With PBEsol on r2SCAN+rVV10 geometries, we obtain for perovskite SrHfO3 with 2 K for Sr and 1 O vacancy in 8 formula units (lowest arrangement found, stress-free, space group Pm, pseudocubic axes a ≤ b ≤ c) (remark: not checked against measurements) a site-averaged aa component of the Sr Born effective charge tensor of 2.41 e, a bb component of the Born effective charge tensor averaged over Sr sites of 2.53 e, an average Born effective charge of Sr along the c axis of 2.53 e, a site-averaged aa component of the K Born effective charge tensor of 1.24 e, a bb component of the Born effective charge tensor averaged over K sites of 1.14 e and an average Born effective charge of K along the c axis of 1.19 e.